Simulation summary

solid Co(C12H15Si)(cod) (C12H15Si has SMILES C[Si](C)(C)[c-]1ccc2ccccc21), crystal type: molecular, space group: Pbca, formula units per cell: 8 | rev-vdW-DF2 | average Co-C bond distance: 2.075 Å | nearest H–H distance between neighbouring molecules: 2.19 Å | nearest C–C distance between neighbouring molecules: 3.35 Å | intermolecular d_min(C···H): 2.80 Å